Calculated properties

r2SCAN predicts that the H-decorated N_O defect in the near-interface region of a-Al<sub>2</sub>O<sub>3</sub> on bixbyite In<sub>2</sub>O<sub>3</sub>(001) (7.2 Å into the bixbyite In2O3 from interface 1) (remark: one site in one model; a metastable level in HSE06; the passivant doesn't stay bonded at the defect; a nearby site is lower; a lower state of another sort isn't counted; includes a wider rearrangement of the stack; an unsure charge correction; its depth differs with its charge; the same calculation in HSE06 missed its lab check) has a (+5/+4) charge-transition level measured from the valence-band top of bixbyite In<sub>2</sub>O<sub>3</sub> of 1.51 eV.